First-principles data

| Compound | Case | Method | Remark | Equilibrium defect charge state across the full band gap of GaN [e] |
|---|---|---|---|---|
| Zn on Ga's site with added H near the interface of Si3N4 on the polar faces of GaN | 3.5 Å into the GaN from interface 1, the Ga face, (0001), of GaN against Si3N4 | HSE06 | one site in one model; shallow levels aren't counted; its depth differs with its charge | 0.00 |